| compound | symmetry | system | method | remark | result | experimental value |
|---|---|---|---|---|---|---|
| Ag₃PSe₄ | Pmn2₁ | substitutional Cr on the Ag site (site 2 of 2), 1 in every 12 substituted | WC | - | total magnetic moment per cell 4.926 μ_B; max. atomic spin moment ms 4.070 μ_B | - |
| Li₂PtO₃(010) surface | C2/m | 13.5-Å-thick slab | DFT-r2SCAN | - | specific surface energy 3.1 J/m^2 | - |
| AuIn | - | (001) film, thickness ~13 Å, Ag replacing the outermost In atoms | HISS+SOC | - | workfunction 4.3 eV | - |
| Be₂Si₂NAs₃ | C2 | - | MS-PBEl | - | threshold energy for strong absorption (10 per micrometer) 2.485 eV; power reflection coefficient at 589 nm 33.14 %; real part of the complex refractive index at 589 nm 3.709; k (589 nm) 0.130; real part of the complex refractive index at 193 nm 1.872; k (193 nm) 2.658 | - |
| Ni6InGaN | F-43m | - | DFT (LDA) | doubtful: it includes the strain energy of another functional's geometry | ΔE_mix vs. Fm-3m Ni₆In₂N and Fm-3m Ni₆Ga₂N 14.72 meV/atom | - |
| BaCoO₃ | Cmcm | - | DFT-r2SCAN | - | lattice parameter a 5.883 Å; lattice parameter b 9.795 Å; c 5.228 Å; crystallographic density Dx 5.386 g/cm^3; average nearest-neighbor distance 2.006 Å; minimum interatomic distance 1.792 Å | BaCoO3 (BaNiO3 type, P63/mmc): density 6.1 g/cm³ |
| Cu₂GeTe₃ | Cm | substitutional Sn on the Ge site, 1 in every 5 substituted | optPBE-vdW | doubtful: it includes the strain energy of another functional's geometry | substitution energy -0.2 eV | - |
| PtPb₂(100) surface | I4/mcm | 13.9-Å-thick slab | AM05 | - | specific surface energy 0.6 J/m^2 | - |
| AgCu₃In(001) surface | P-1 | 18.2-Å-thick slab | HSEsol | doubtful: it includes the strain energy of another functional's geometry | specific surface energy 1.2 J/m^2 | - |
| Cd3ZnS3Se | Cm | (010) surface, 4.1 Å film | HISS | - | VBM depth below vacuum 7.1 eV | - |
| V3Co | Pm-3n | W substituting for Co, 1 in 8 | vdW-DF3-opt2 | - | electronic DOS in a window of about ±0.4 eV centered on the Fermi energy 1.014 states/eV per atom | - |
| Se₃S₅ | P1 | - | PBEsol+D3 | - | effective mass of electrons 0.59 mₑ | - |
| FrCuO₂(100) surface | Cmcm | 5.5-Å-thick slab | DFT-PBEsol | - | E_vac − E_CBM 2.1 eV | - |
| Mg2InAl3O8 | C2/m | - | DFT-HSE06 | - | calculated maximum gap around the Fermi energy 5.333 eV; calculated HOMO-LUMO energy gap ΔEHL 5.333 eV | - |
| TaWCr₂ | P4/mmm | neutral vacant Ta site, 32-atom supercell | DFT-HSE06 | - | electronic DOS in a window of about ±0.4 eV centered on the Fermi energy 0.514 states/eV per atom | - |
| TaRuCoZn(110) surface | F-43m | 4.2-Å-thick slab | DFT-PBEsol | doubtful | electronic DOS in a window of about ±0.2 eV centered on the Fermi energy 0.991 states/eV per atom | - |
| La₃Zn₈GaIn₃ | P1 | dopants on nearby sites | HSE12 | doubtful: it includes the strain energy of another functional's geometry | pair interaction energy (negative = attractive) 0.048 eV | - |
| Fe₉Se₄S₄ | I4/mmm | - | SevenNet-l3i5 (machine-learned potential) | - | ΔHf -0.3 eV/atom | - |
| GeSi₂C₂Sn | P1 | neutral Sn antisite on the Ge site, 24-atom supercell | DFT-r2SCAN | - | avg. 1NN radial relaxation around the defect (+ outward, − inward) 0.118 Å; max. displacement of host atoms 0.156 Å | - |
| Mg4Ag3 | R-3 | - | vdW-DF-cx | doubtful | electronic DOS in a window of about ±0.4 eV centered on the Fermi energy 0.317 states/eV per atom | - |
| Na₂FeSe₂ | Ibam | neutral vacant Se site, 30-atom cell, μi = μi(pure element) | PET-OMat-S (machine-learned potential) | not the ground state | formation energy 2.8 eV | - |
| Pd₄Ag₃Te | I4/mmm | neutral Ag antisite on the Te site, 32-atom supercell | DFT-HSE06 | - | electronic DOS in a window of about ±0.4 eV centered on the Fermi energy 0.269 states/eV per atom | - |
| HNiOCl(11-20) surface | P6₃mc | 6.6-Å-thick slab | DFT-HSE06 | - | E_vac − E_CBM 3.6 eV | - |
| Cs₂BeO₂ | C2/m | neutral H at an interstitial site, 30-atom supercell | DD-r2SCANH | doubtful: the moment doesn't fit the electron count, so bands are partly filled on this k-mesh | calculated maximum gap around the Fermi energy 3.855 eV; calculated HOMO-LUMO energy gap ΔEHL 0.000 eV; total magnetic moment per cell 0.750 μ_B; max. atomic spin moment ms 0.044 μ_B | - |
| Mg2AuAg | - | (110) film, about 9 Å thick, with Cd for the outermost Ag | DFT-PBEsol | - | calculated band gap Eg 0.0 eV | - |
| CrMn₂Al | P4/mmm | - | PBEsol+DMFT | - | largest lasting magnetic moment of any d shell in the paramagnetic regime 2.923 μ_B; maximum short-time (τ = 0) d-shell moment 3.298 μ_B | - |
| GeZrSSe₃ | P1 | - | DFT (LDA) | - | electronic DOS in a window of about ±0.4 eV centered on the Fermi energy 0.208 states/eV per atom | - |
| Cd4AsSe2I | I-42m | (100) surface, 6.2 Å film | DFT-PBEsol | - | E_vac − E_CBM 3.8 eV | - |
| cubic double perovskite Cs₂KInCl₆(110) surface | - | 11.5-Å-thick slab | DFT-HSE06 | - | average nearest-neighbor distance 2.797 Å; slab thickness between the outermost nuclei 11.05 Å; minimum interatomic distance 2.448 Å | - |
| PdZn₃ | Pm-3m | - | DFT (LDA) | - | calculated band gap Eg 0.0 eV | - |
| CuZnBi | - | sheet | DFT-r2SCAN | - | workfunction 4.0 eV | - |
| cubic InN | - | substitutional Hg on the In site, 1 in every 16 substituted | DFT-r2SCAN | - | calculated HOMO-LUMO energy gap ΔEHL 0.000 eV | - |